clean Si(111)-2×2 with adatoms, band of the symmetric Si-H stretch of SiH3 bonded to Si (2 modes per cell) at the reacting site after the step Si2H6(g) → SiH3* + SiH3* (at an adatom and the nearest rest atom (bare Si and bare Si)), simulation cell of 1.5 nm² by DFT (PBEsol) (remark: not checked against measurements; the product may have lower forms) → IIR per cell (E ⊥ surface) 47 km/mol
α-cristobalite SiO2(101) with 4.9 single silanols per nm², band of the bend of OH bonded to Si (mixed with the motion of the slab's own bonds; Si-O stretch of OH bonded to Si; 2 modes per cell) at the reacting site before the step O-H* + RuCp2 → O-Ru(C5H5)* + CpH, 1.6 nm² cell by r²SCAN+rVV10 (remark: not checked against measurements) → IIR per cell (E ⊥ surface) 2.3 km/mol
a-Si₃N₄ with 4.3 NH₂ sites/nm² and 4.3 NH sites/nm², band of the bend of NH bonded to two Si (the highest in wavenumber of 3 such; one mode per cell), simulation cell of 1.2 nm² by r²SCAN+rVV10 (remark: not checked against measurements; one small patch, and a learned potential made the glass) → IIR per cell (E ⊥ surface) 2.5 km/mol